Calculated properties

polar o-ZrO₂ with 12.5% of the cations replaced by Lu and 3.12% of the O sites left vacant as compensation, cell and ions relaxed to zero stress, single Zr₂₈Lu₄O₆₂ SQS cell
functional: r²SCAN+rVV10
mass per unit volume: 6.425 g/cm3
effective polar optical phonon frequency: 264 cm-1

molybdenum (No. 229), oxygen atoms inserted at random interstitial positions, N_defects/N_sites = 3.0/100
functional: PBEsol
mass per unit volume: 10.4 g/cm3
(V − V_perfect)/V_perfect at equal number of lattice sites (uncertainty ≥ 0.5 pp): 1.6 %

HfSiO₄ (amorphous)
functional: r²SCAN+rVV10
remark: a learned potential made the glass
specific mass: 5.52 g/cm3

wurtzite AlN with B on 16.7% of the cation sites, with the dopants filling adjacent basal planes in turn, stress-free, Al40B8N48 cell
functional: r²SCAN+rVV10
mass per unit volume: 3.217 g/cm3
effective polar phonon frequency perpendicular to the c axis: 660 cm-1
effective polar optical phonon frequency parallel to the c axis: 644 cm-1

solid Ti(C12H24N3)2Cl2 (C12H24N3 has SMILES CC(C)N=C([N-]C(C)C)N1CCCCC1), 2 formula units per primitive cell of the P1̄ molecular crystal
functional: rev-vdW-DF2
volumetric mass density: 1.272 g/cm3

Ta₄₀W₃₅Si₂₅ (amorphous), spin-restricted
functional: RPBE on rescaled r²SCAN cells
remark: not checked against measurements; a learned potential made the glass
specific mass: 14.27 g/cm3

Al₈Mo₃ (No. 12), disorder due to antisite defects, degree of long-range order η = 0.01, 1 for perfect order, 0 for a random alloy
functional: PBEsol
remark: a cell changed shape, which a film might not allow
mass per unit volume: 4.95 g/cm3
(V − V_perfect)/V_perfect at equal number of lattice sites (uncertainty ≥ 0.5 pp): 3.6 %

Ir₄₅Ta₅₅ (amorphous), spin-restricted
functional: r2SCAN
remark: not checked against measurements; a learned potential made the glass
specific mass: 18.39 g/cm3
density of states at the Fermi level: 0.63 states/(eV atom)

polar orthorhombic (Pca21) ZrO2 with Zn on 9.38% of the cation sites and compensating vacancies on 4.69% of the O sites, stress-free, one quasi-random Zr29Zn3O61 cell
functional: r²SCAN+rVV10
mass per unit volume: 5.859 g/cm3
effective polar optical phonon frequency: 299 cm-1

tetragonal (P42/nmc) ZrO2 with La on 12.5% of the cation sites, Ge on 6.25% of the cation sites and compensating vacancies on 3.12% of the O sites, stress-free, one quasi-random Zr26La4Ge2O62 cell
functional: r²SCAN+rVV10
remark: the tetragonal cell is distorted, and is tetragonal only on average
mass per unit volume: 6.082 g/cm3
effective polar optical phonon frequency: 247 cm-1

solid Zr(C11H19O4)2(OtBu)2 (C11H19O4 has SMILES CC(C)(C)OC(=O)C=C([O-])OC(C)(C)C), molecular crystal, space group P-1, 4 formula units per primitive cell, an ordered model of a disordered crystal
functional: rev-vdW-DF2
volumetric mass density: 1.212 g/cm3

Sc-substituted wurtzite GaN (33.3% cation-site substitution), (0001)-oriented film at +2% biaxial strain, single Ga₃₂Sc₁₆N₄₈ special quasirandom structure
functional: r²SCAN+rVV10
mass per unit volume: 5.038 g/cm3
effective polar phonon frequency perpendicular to the c axis: 519 cm-1
effective polar optical phonon frequency parallel to the c axis: 428 cm-1

monoclinic Hf₀.₅Zr₀.₅O₂, space group P21/c, with Ge substituted on 6.25% of the cation sublattice, cell and ions relaxed to zero stress, single Hf₁₅Zr₁₅Ge₂O₆₄ SQS cell
functional: r²SCAN+rVV10
mass per unit volume: 7.844 g/cm3
effective polar optical phonon frequency: 345 cm-1

polar orthorhombic (Pca21) ZrO2 with Lu on 6.25% of the cation sites and compensating vacancies on 1.56% of the O sites, (001) film at 0% biaxial strain, one quasi-random Zr30Lu2O63 cell
functional: r²SCAN+rVV10
mass per unit volume: 6.224 g/cm3
effective polar optical phonon frequency: 301 cm-1

solid Ti(C8H16O2S)2 (C8H16O2S has SMILES CC(C)([O-])CSCC(C)(C)[O-]), 2 formula units per primitive cell of the C2/c molecular crystal
functional: rev-vdW-DF2
volumetric mass density: 1.314 g/cm3
unique-axis cell parameter: 12.008 Å

solid Mo(C5H5)(allyl)(CO)2, molecular crystal, space group P21/c, 8 formula units per primitive cell, hypothetical packing copied from the Cr analogue, an ordered model of a disordered crystal
functional: rev-vdW-DF2
volumetric mass density: 1.815 g/cm3
unique-axis cell parameter: 13.280 Å